At the harmonic transition-state theory on RPBE//rev-vdW-DF2 level, CH3OH* → CH3* + OH* on Ru(10-11) shows a log10 of the forward rate constant in s⁻¹ (200 °C) of -2.8, a log10 of the forward rate constant in s⁻¹ (300 °C) of -0.1, a log10 of the forward rate constant in s⁻¹ (400 °C) of 1.8, a log10 of the backward rate constant in s⁻¹ (300 °C, per site at unit coverages) of -8.3 and a log10 of the reaction probability per collision from the gas (300 °C) of -14.6.